r2SCAN predicts that Pt$_{2}$ZrAl [P6$_{3}$/mmc] has a resistivity times mean free path along worst axis of 20.7 ×10⁻¹⁶ Ω m².
r2SCAN predicts that Ca$_{2}$Rh$_{4}$InSb$_{3}$ [P-4m2] has a resistivity times mean free path along worst axis of 27.0 ×10⁻¹⁶ Ω m².
r2SCAN gives HfZrZn$_{6}$ [P-6m2] a resistivity times mean free path along worst axis of 14.8 ×10⁻¹⁶ Ω m².
r2SCAN gives KRu$_{2}$P$_{2}$ [I4/mmm] a resistivity times mean free path along worst axis of 38.0 ×10⁻¹⁶ Ω m².
r2SCAN gives RuO$_{3}$ [P6$_{3}$22] a resistivity times mean free path along worst axis of 34.8 ×10⁻¹⁶ Ω m².
r2SCAN predicts that Ti$_{4}$WRh$_{3}$ [P4/mmm] has a resistivity times mean free path along worst axis of 26.7 ×10⁻¹⁶ Ω m².
r2SCAN predicts that HoMgSn [I4/mmm] has a resistivity times mean free path along worst axis of 55.3 ×10⁻¹⁶ Ω m².
r2SCAN gives NiSn$_{2}$ [P-1] a resistivity times mean free path along worst axis of 16.1 ×10⁻¹⁶ Ω m².